Computed values

Crystal & Method & Remark & Relative energy of substitutional Th, referenced to the most stable Th state there [eV] & Excess energy of the Th_Ir–V_Ir defect complex over the most favorable Th state there [eV] \\
\hline
Th migration in bulk Ir & r²SCAN & this method missed its lab check & 0.00 & 0.45 \\